| compound | space group | system | expt. | functional | remark | result |
|---|---|---|---|---|---|---|
| Cd3 Se1 Te2 | No. 186 | - | - | PBE | - | lattice parameter a 4.587 Å; lattice parameter c 22.52 Å |
| Cd1 Cl12 Ge1 Hf2 | No. 166 | - | - | LDA | doubtful | CBM effective mass 2.35 m0 |
| Ga1 Te2 Zr6 | No. 189 | - | - | PBEsol | doubtful | density of states N(E) averaged over approximately E_F ± 0.4 eV 0.696 states/eV per atom |
| diarsenic triselenide | No. 12 | two-dimensional (2D) nanosheet, 2 layers thick | bulk As2Se3 (phase not stated): smallest direct gap = 2.2 eV (single crystal, optical absorption and photoconduction) | HSE06 | - | calculated E_g (direct) 1.246 eV |